Computed values

compound	space group	method	net magnetic moment μ [Bohr magnetons per atom]
trigonal CrCdInF6	P312	TASK	0.33